cubic Ba4Te3Se (space group Im-3m, #229) / DFT-PBEsol / bulk modulus: 38 GPa
Ga5AlP5As (space group P3m1), neutral Ga vacancy (site 1 of 5), 48-atom cell / DFT (LDA) (remark: doubtful: the moment doesn't fit the electron count, so bands are partly filled on this k-mesh) / net spin moment of the cell: 0.547 μB / largest spin moment on one atom: 0.089 μB